Relaxed structures from a DFT study of an N vacancy near the interface of amorphous Al2O3 on amorphous Si3N4

They can include metastable forms and reference structures, such as a clean host or a free molecule. Learned potentials proposed many of the starting structures, and made any amorphous part.

A periodic cell (Al104N143O156Si108, net moment 1 μB), relaxed in HSE06:
511
Lattice="11 11 0 -11 11 0 0 0 22.616" pbc="T T T"
Si 0.844 17.221 0.135
O 0.119 4.746 0.246
Si 0.896 6.197 0.154
Si -5.154 12.131 0.22
Si 5.824 12.163 0.231
N -4.376 13.666 0.202
N 6.605 13.698 0.222
O 0.076 15.762 0.213
N 4.529 4.81 0.264
N 4.509 15.868 0.286
N -0.293 1.929 0.417
N -0.256 12.923 0.408
N 0.084 21.236 0.443
O 0.05 7.528 0.527
N 0.191 10.229 0.465
O -0.044 18.534 0.491
Si -0.824 8.893 0.726
Al -9.028 9.901 0.744
Si -0.92 19.9 0.715
N 2.279 3.218 0.789
Al 2.111 9.949 0.798
N 2.258 14.278 0.762
Si -4.997 15.176 0.751
Si 5.979 15.215 0.766
Al -2.237 2.368 0.964
Si 3.158 12.819 1.05
Al -2.19 13.356 0.959
O -2.358 11.551 1.097
O 8.556 11.558 1.134
Si -7.839 12.731 1.07
N 2.218 6.046 1.193
N 2.166 17.068 1.167
Si 3.154 4.607 1.285
N -9.06 11.618 1.313
Si 3.123 15.66 1.29
Si 3.374 7.298 1.381
N -4.076 9.137 1.382
N 1.993 11.667 1.378
Si 3.283 18.342 1.404
Si 0.276 0.658 1.515
N 6.737 9.179 1.51
Si 0.32 11.663 1.519
N -2.25 6.053 1.672
N -2.232 17.019 1.67
N -4.888 11.589 1.804
N 6.046 11.652 1.838
N -8.544 8.697 2.02
N 2.788 8.766 2
Si -3.467 10.701 1.982
Si 7.44 10.732 2.046
N -4.593 4.682 2.345
N 4.749 6.885 2.322
N -1.47 8.982 2.273
N -4.555 15.598 2.342
N -1.562 19.987 2.263
N -6.322 7.031 2.374
Si -5.161 8.371 2.507
N -6.966 12.847 2.545
N 4.041 13.063 2.503
Si -2.383 7.516 2.615
Si -2.335 18.454 2.645
N -2.197 3.169 2.675
Si -2.876 4.752 2.668
Si 5.793 8.271 2.675
N -2.145 14.147 2.686
Si -2.848 15.717 2.667
N 3.678 4.449 2.972
Si -6.073 11.407 3.026
Si 4.779 11.585 3.002
N 3.627 15.582 3
N -0.102 0.313 3.146
N -6.195 9.614 3.086
N -0.039 11.306 3.148
Si 5.116 5.387 3.165
Si 5.085 16.504 3.172
N -3.944 7.511 3.345
N 7.109 7.42 3.379
Si 3.64 9.362 3.398
Si -7.834 9.312 3.453
Si -1.275 10.127 3.592
Si 9.674 10.127 3.591
N -2.882 10.788 3.632
N 8.077 10.791 3.662
Si -7.647 13.908 3.714
Si 3.348 14.027 3.728
N -8.194 10.954 3.903
N 2.989 11.003 3.905
N 1.662 2.505 3.964
Si 1.405 11.813 4.02
N 1.697 13.502 3.981
N -1.46 18.201 4.039
N 0.331 4.937 4.123
N -1.613 7.201 4.075
Si -9.697 11.837 4.063
N 0.375 15.904 4.131
Si -2.166 3.107 4.43
Si -2.121 14.096 4.443
N -2.592 4.96 4.452
N 5.571 11.635 4.525
N -5.375 11.711 4.543
N -2.561 15.957 4.451
Si -0.881 5.825 4.695
Si -3.749 6.464 4.702
Si -0.825 16.807 4.696
Si -3.757 17.379 4.738
N -5.301 5.673 4.785
N -5.3 16.599 4.792
Si 0.687 3.575 4.963
Si -3.766 11.439 4.969
Si 7.191 11.431 4.984
Si 0.716 14.55 4.989
N -8.244 8.803 5.114
N 2.989 8.826 5.065
N -0.947 9.493 5.157
N -0.974 20.498 5.16
N -3.306 13.187 5.293
N 7.644 13.193 5.276
N -6.986 13.771 5.338
N 4.045 13.812 5.337
N -0.786 2.793 5.484
N -0.757 13.79 5.509
Si -1.687 7.989 5.62
Si -8.299 10.499 5.592
Si 2.8 10.477 5.564
N 1.223 11.176 5.627
Si -1.651 18.956 5.581
N -9.854 11.249 5.694
Si -6.108 12.378 5.891
Si 4.89 12.388 5.883
N -3.383 7.479 6.016
N -3.344 18.444 6.004
N -0.74 6.697 6.206
N -0.729 17.671 6.215
N -3.766 10.315 6.338
N 7.191 10.291 6.344
Si -0.079 10.405 6.332
Si 5.21 5.5 6.423
Si 3.031 7.845 6.44
Si 5.205 16.544 6.411
Si -0.137 21.415 6.359
N 1.488 3.725 6.496
N 1.512 14.717 6.519
Si 2.954 18.84 6.482
N -7.19 11.275 6.614
N 3.824 11.3 6.631
Si 3.157 3.428 6.68
N -6.371 7.248 6.723
N 4.68 7.209 6.736
Si 3.186 14.446 6.697
Si -3.813 13.888 6.811
Si 7.171 13.911 6.803
N 3.787 4.938 7.036
N -1.215 11.497 7.037
N 9.724 11.506 7.043
N 3.793 15.966 7.05
Si 7.192 8.644 7.085
Si -3.816 8.68 7.095
Si -0.971 2.17 7.16
N 1.883 6.752 7.186
N -4.952 12.63 7.175
N 6.053 12.635 7.168
Si -0.949 13.163 7.177
N 1.851 17.738 7.243
N -4.709 15.364 7.264
N 6.279 15.387 7.254
Si 0.203 6.519 7.549
Si -2.597 10.691 7.53
Si 8.354 10.686 7.541
N -2.187 8.986 7.65
N 0.478 9.418 7.607
Si 0.175 17.502 7.583
N 0.445 20.423 7.623
N 8.788 8.996 7.671
N -2.381 2.887 7.811
N -7.811 8.986 7.841
N 3.227 8.976 7.827
N -2.372 13.86 7.826
Si 0.875 3.926 8.119
N -7.515 13.52 8.117
N 3.511 13.534 8.13
Si 0.89 14.922 8.141
Si 2.943 5.84 8.216
Si -6.441 8.008 8.243
Si 4.58 7.982 8.249
Si -7.472 11.827 8.213
Si 3.537 11.841 8.221
Si 2.944 16.842 8.246
N -0.298 5.083 8.444
N 0.249 2.382 8.463
N 0.265 13.379 8.478
N -0.296 16.066 8.477
N -4.816 8.445 8.565
N 6.204 8.413 8.569
Si -0.808 8.857 8.604
Si 1.856 9.644 8.616
Si -9.175 9.651 8.632
Si -0.838 19.857 8.621
N -8.954 11.32 8.819
N 2.057 11.317 8.813
Si -4.727 12.098 8.81
Si 6.264 12.114 8.814
N 2.149 4.604 9.049
N -0.269 7.372 8.961
N -3.365 11.038 9.032
N 7.611 11.046 9.048
Si -4.961 15.049 9.035
Si 6.035 15.072 9.025
N -0.328 18.361 8.977
N 2.158 15.601 9.076
N 3.827 6.871 9.385
N -6.225 11.472 9.364
N 4.775 11.482 9.375
N 3.83 17.889 9.393
Si -2.713 3.251 9.47
Si -2.708 14.234 9.482
Si 3.256 3.431 9.579
N -3.5 4.816 9.58
N -4.295 13.535 9.566
N 6.699 13.556 9.554
Si 3.27 14.432 9.598
N -3.498 15.798 9.59
Si 1.182 1.539 9.671
Si 1.197 12.528 9.678
Si -0.403 6.032 9.932
N -1.069 9.786 9.959
N -6.333 15.298 10
N 4.672 15.315 10.008
Si -0.41 17.025 9.957
N -1.082 20.792 9.973
Si -4.805 8.447 10.298
Si 6.206 8.435 10.3
N 1.627 9.149 10.254
N 1.607 20.148 10.266
Si -2.6 10.324 10.424
Si 8.386 10.331 10.433
N 2.331 2.458 10.622
N 2.347 13.445 10.629
Al -7.927 8.123 10.7
Al 3.081 8.114 10.691
N -1.656 3.077 10.813
O 6.306 6.744 10.848
O -4.695 6.758 10.842
N 4.712 9.1 10.842
N -1.647 14.066 10.82
Si -3.325 5.753 10.892
O -1.78 6.206 10.889
N -6.296 9.109 10.854
Si 0.316 10.04 10.944
Si 4.592 10.845 10.94
Si -6.416 10.855 10.939
Si -3.332 16.731 10.907
O -1.78 17.165 10.928
N 0.273 0.84 10.968
Al 4.57 5.802 11.031
N 0.284 11.828 10.972
Al 4.576 16.816 11.039
Si 0.302 21.052 10.953
O 0.713 5.897 11.063
O 0.722 16.919 11.074
N -3.517 9.055 11.199
N 7.484 9.05 11.208
Si -1.161 1.605 11.558
Si -1.149 12.595 11.562
N -2.334 11.426 11.664
N 8.654 11.438 11.666
O 3.439 6.897 11.939
O -7.741 11.12 11.918
O 3.267 11.104 11.929
O 3.441 17.906 11.947
N -5.318 11.434 12.119
N 5.684 11.428 12.123
Al -8.35 12.769 12.303
Al 2.661 12.756 12.309
Al -1.768 4.007 12.415
O -3.318 4.999 12.434
O -0.007 9.571 12.411
Al -1.764 15.004 12.418
O -3.331 15.972 12.445
O -0.008 20.595 12.427
O 4.965 5.176 12.807
Al 0.94 5.799 12.762
O 4.971 16.179 12.808
Al 0.946 16.805 12.773
Al -3.64 11.307 12.879
Al 7.36 11.307 12.889
Al -3.691 8.468 12.976
Al 7.307 8.466 12.983
O -7.01 13.77 13.086
O 3.995 13.768 13.088
O -1.187 2.331 13.175
O -1.175 13.323 13.177
O -0.433 4.709 13.259
O -0.426 15.705 13.257
O 1.989 4.446 13.354
Al -6.247 10.236 13.388
Al 4.744 10.232 13.387
Al 5.348 12.748 13.432
Al -5.653 12.752 13.428
O 1.996 15.449 13.352
O -4.83 7.248 13.476
Al 4.308 7.245 13.469
O 6.171 7.241 13.478
Al -6.693 7.257 13.477
O 1.43 1.711 13.708
O 1.13 7.187 13.71
Al -1.059 9.725 13.703
O 1.436 12.705 13.705
O 1.133 18.193 13.722
Al -1.063 20.728 13.716
Al -4.499 5.5 13.818
O -2.119 8.272 13.808
Al -4.503 16.492 13.821
O -2.118 19.271 13.808
Al 0.631 3.368 13.919
Al 3.682 4.407 13.941
O -7.064 8.864 13.915
O 3.936 8.852 13.905
O -4.377 9.853 13.891
O 6.621 9.852 13.898
O -3.916 12.776 13.914
O 7.081 12.779 13.921
Al 0.64 14.363 13.909
Al 3.688 15.41 13.94
O -2.252 10.908 14.247
O 8.745 10.913 14.25
O -6.517 11.582 14.478
O 4.481 11.577 14.479
O 3.816 6.168 14.782
Al -2.197 12.709 14.831
Al 8.8 12.717 14.836
O 3.819 17.175 14.784
O 0.282 9.862 14.877
O 0.278 20.867 14.89
Al 0.885 8.196 15.019
Al -10.003 11.539 15.048
Al 0.997 11.535 15.044
Al 0.882 19.203 15.029
O -3.133 5.979 15.089
O -3.135 16.973 15.088
O -5.037 15.284 15.157
O 5.964 15.294 15.156
Al -2.179 7.43 15.407
Al -2.182 18.425 15.405
O -2.253 3.427 15.49
O -2.252 14.419 15.478
Al -3.527 10.264 15.556
Al 7.469 10.27 15.558
O -0.498 1.266 15.707
O 0.554 3.573 15.694
O 3.389 3.686 15.665
O -0.498 12.254 15.708
O 0.563 14.559 15.682
O 3.393 14.691 15.661
O -0.47 7.4 15.963
O -0.475 18.404 15.965
O -8.667 11.132 16.111
O 2.332 11.132 16.106
Al -3.528 4.582 16.19
Al 3.103 6.763 16.244
O 2.201 8.282 16.193
Al -6.742 11.258 16.197
Al 4.256 11.264 16.198
Al -3.524 15.573 16.187
Al 3.097 17.769 16.244
O 2.195 19.288 16.207
O -2.894 8.775 16.34
O 8.102 8.776 16.329
O -4.969 10.688 16.441
O -2.835 11.867 16.423
O 8.161 11.875 16.424
O 6.031 10.691 16.453
Al -6.046 14.465 16.503
Al 4.956 14.474 16.502
O 1.751 5.688 16.601
Al -0.929 14.572 16.631
O 1.747 16.687 16.587
Al -0.935 3.575 16.651
Al 1.974 3.936 16.696
Al 1.976 14.937 16.687
O -6.113 12.762 16.879
O 4.887 12.77 16.869
Al 0.162 6.29 17.189
Al 0.159 17.288 17.183
O -1.224 5.19 17.336
Al -8.679 9.728 17.277
Al 2.325 9.721 17.261
Al -4.382 12.3 17.287
Al 6.616 12.313 17.29
O -1.22 16.183 17.311
Al -1.092 11.813 17.357
Al 9.913 11.816 17.355
O -4.174 14.188 17.356
O 6.82 14.2 17.358
O -4.209 5.68 17.572
O -7.023 10.119 17.594
O 3.975 10.118 17.586
O -4.207 16.668 17.568
O 4.15 6.814 17.654
O 4.142 17.826 17.657
O -1.416 2.493 17.97
O 9.571 10.194 18.032
O -1.405 13.497 17.956
O -1.457 10.204 18.073
O -6.447 15.149 18.096
O 4.55 15.158 18.094
Al -5.164 6.974 18.238
Al 5.847 6.97 18.231
Al -2.804 8.958 18.233
Al 8.207 8.964 18.213
O 1.495 3.425 18.317
O -4.645 8.61 18.311
O 6.354 8.606 18.29
O 1.494 14.43 18.309
O 0.476 0.815 18.368
O 0.471 11.813 18.37
O 1.318 9.273 18.586
Al -5.589 10.106 18.637
Al 5.42 10.106 18.616
O 1.321 20.281 18.611
Al -4.692 15.316 18.739
Al 6.305 15.328 18.745
O 0.799 6.439 18.81
O -2.033 7.446 18.83
O -4.29 11.38 18.838
O 6.691 11.406 18.842
O 0.813 17.449 18.796
O -2.054 18.438 18.82
Al 3.654 6.236 19.302
Al -0.035 10.29 19.282
Al 3.642 17.245 19.303
Al -0.052 21.292 19.28
Al 1.467 1.92 19.428
Al -1.825 5.772 19.389
Al 1.47 12.922 19.422
Al -1.843 16.784 19.403
Al -1.802 3.149 19.534
Al -1.791 14.164 19.51
O -3.094 4.471 19.609
O -3.094 15.469 19.607
O -7.744 12.803 19.708
O 3.26 12.809 19.692
Al -6.988 14.378 19.659
Al 4.007 14.388 19.654
O -0.668 4.472 19.77
O -5.65 6.177 19.845
O 5.363 6.175 19.846
Al 1.264 7.825 19.85
O -0.671 15.495 19.756
Al 1.09 4.812 19.928
Al 1.087 15.822 19.905
Al 1.244 18.834 19.859
O 2.939 4.801 19.972
O 3.071 7.744 19.973
O 8.015 9.473 20.023
O 2.93 15.808 19.973
O 3.061 18.741 19.994
O -3.003 9.441 20.102
O 4.524 10.172 20.148
O -6.49 10.176 20.164
O -5.301 14.425 20.191
O 5.689 14.444 20.198
Al -3.092 11.289 20.299
Al 7.878 11.285 20.306
O -2.875 13.084 20.345
O -0.134 8.786 20.405
O 8.097 13.087 20.378
O -0.178 19.787 20.405
O -1.203 11.247 20.475
O 9.779 11.275 20.452
Al -1.781 8.185 20.614
Al -1.843 19.204 20.611
O -9.605 11.541 20.712
O 1.416 11.538 20.706
O 1.028 3.15 20.927
O 1.014 14.156 20.904
Al -7.685 11.355 20.968
Al 3.338 11.361 20.953
O -1.922 6.456 21.095
O 1.112 17.334 21.147
O -1.942 17.467 21.1
O 1.138 6.313 21.159
Al -6.912 8.718 21.174
Al 4.105 8.708 21.162
Al -3.774 14.399 21.213
Al 7.212 14.426 21.226
O -5.093 8.111 21.482
O 5.922 8.11 21.496
Al -0.076 0.526 21.701
Al -0.044 11.498 21.711
Al 5.335 6.324 21.848
O -4.241 11.065 21.79
O 6.725 11.054 21.826
Al -5.683 6.357 21.86
O -8.149 9.774 21.884
O 2.909 9.793 21.893
O -4.178 5.278 22.218
Al -3.922 9.246 22.17
O -4.158 16.255 22.219
O -2.221 3.749 22.283
O -2.096 8.793 22.294
O 8.783 8.798 22.305
Al 6.977 9.249 22.313
O -2.206 14.725 22.274
O 3.911 7.4 22.427
N -6.808 12.191 22.414
N 4.18 12.249 22.398
Al -2.3 5.498 22.536
O -7.098 7.466 22.484
Al -2.278 16.476 22.531
Si 0.778 3.255 22.584
Si 0.763 14.276 22.558
